First-principles data

PBEsol gives ScZn2LiO4 [I-42m] an enthalpy of formation of -2.18 eV atom⁻¹.

r²SCAN predicts that Ga2MgSiO6 [R3] has an average volume per atom of 9.2 Å^3/atom.

MS1 gives Hf2Te3Se [Cm] (remark: doubtful: it includes the strain energy of another functional's geometry) a formation energy referenced to the P-3m1 phases of HfSe2 and HfTe2 of 3.537 meV per atom.

GAM gives B20 RuSi (-2% isotropic strain within the (111) plane) an average volume per atom of 12.1 Å^3/atom.

PET-OMat-S (machine-learned potential) gives Hg2Zn2Se3Te [P-4m2] (remark: without LO-TO splitting) a highest Γ-point phonon frequency of 194 cm^-1.

r²SCAN predicts that Co2YGe2 [I4/mmm] (-1.5% isotropic strain within the (001) plane) (remark: without LO-TO splitting) has a highest Γ-point phonon frequency of 319 cm^-1.

r²SCAN predicts that GaInZr6 [Pm-3] has an enthalpy of formation of -0.31 eV atom⁻¹.

PBEsol gives AlCuNi2 [P4/mmm] a lowest ω_opt(Γ) (< 0 if imaginary) of 185.7 cm^-1, a phonon-limited basal-plane resistivity at 300 K of 10.85 uOhm cm, a c-axis ρ_e-ph at 300 K of 6.327 uOhm cm, a dimensionless electron–phonon coupling λ_el-ph of 0.110 and an electronic mean free path at T = 300 K of 21.69 nm.

r2SCAN+rVV10 gives Fe3Mn [Pm-3m] an average volume per atom of 12.7 Å^3/atom.

MACE-MPA-0 (machine-learned potential) gives Al3Ga2PSb4 [R3m] (sheared by +3% between the [0001] and [11-20] axes) (remark: without LO-TO splitting) a highest Γ-point phonon frequency of 385 cm^-1.

PBEsol predicts that Hg2LiBSe4 [I-4] (+1.5% isotropic strain within the (001) plane) (remark: doubtful) has a direction-averaged optical dielectric constant of 9.893 and a direction-averaged n(0) of 3.145.

SevenNet-0 (machine-learned potential) gives Al2CaO4 [P21/m] an enthalpy of formation of -3.07 eV atom⁻¹. Experimentally, Al2CaO4 (P21/c) has a formation enthalpy of -2327 kJ/mol (298 K).

r2SCAN+rVV10 predicts that Al3NiRu4Ti2 [P4mm] has an average volume per atom of 13.4 Å^3/atom.

LAK gives Al4CdSb4Te [R3m] (remark: doubtful: it includes the strain energy of another functional's geometry) an enthalpy of formation of -0.30 eV atom⁻¹.

SG4 gives Al2Ga2P3Sb [C2] a bulk modulus K of 77 GPa.

PBEsol gives HgCdSe2 [Pmn21] a lowest ω_opt(Γ) (< 0 if imaginary) of 21.78 cm^-1, an average lattice thermal conductivity at 300 K of 1.380 W/m-K and a mean phonon thermal conductivity κ_ph at 300 K, excluding phonon-isotope scattering of 1.386 W/m-K.

HSE12s+SOC predicts that Hg2Rh3Sb [P-3m1] has a calculated bandgap of 0.00 eV.

PBEsol predicts that Ag2GeSiSe4 [Fmm2] has a transverse acoustic velocity v_T in polycrystalline form of 1.594 km/s and a Θ_D (elastic) of 185.2 K.

r2SCAN+SOC gives Mo2WTaN4 [P-3m1] (external pressure of 6 GPa) an electronic DOS in a window of about ±0.2 eV centered on the Fermi energy of 0.318 states/eV per atom.

LDA predicts that Al2NP [P3m1] has a polycrystalline shear modulus in the Voigt-Reuss-Hill approximation of 55.89 GPa, an E_Hill of 145.4 GPa, an elastic constant C11 of 196.8 GPa, an elastic constant C12 of 73.07 GPa, an elastic constant C13 of 81.26 GPa and an elastic constant C33 of 238.7 GPa.

SevenNet-0 (machine-learned potential) gives Ga3Ti4 [P6/mmm] a bulk modulus K of 119 GPa.

r²SCAN gives AuCu3Ba8 [C2/m] an enthalpy of formation of -0.11 eV atom⁻¹.

optPBE-vdW gives BiInCdMg [Pmmm] an electronic DOS in a window of about ±0.4 eV centered on the Fermi energy of 0.429 states/eV per atom and a max. Γ phonon freq. (computed cell) of 162.8 cm^-1.

PET-OMat-S (machine-learned potential) predicts that MnMgSe2 [Cm] (remark: not the ground state) has a polycrystalline shear modulus in the Voigt-Reuss-Hill approximation of 13.52 GPa, an E_Hill of 36.92 GPa, a ν_VRH of 0.366, a longitudinal wave velocity of the polycrystalline aggregate of 4.128 km/s, a transverse acoustic velocity v_T in polycrystalline form of 1.900 km/s and a Θ_D (elastic) of 214.3 K.